Calculated properties

DD-PBE0 on HSE06 geometries run on o-HfO2 [Pca2_1], Ta_Hf center, charge -1, spin 1, about C1 symmetry, nucleus: Ta with 7 O at 2.12 to 2.31 Å, part of the defect and with the most spin (remark: transition-metal guests' couplings missed their lab check; much of the isotropic part may be the PAW potential's error; the PAW potential made test molecules' isotropic parts too large; the electron may be partly the host's own; the orbital term is left out, and may be large; the isotropic part lacks core polarization) finished: ¹⁸¹Ta isotropic hyperfine constant a = -522 MHz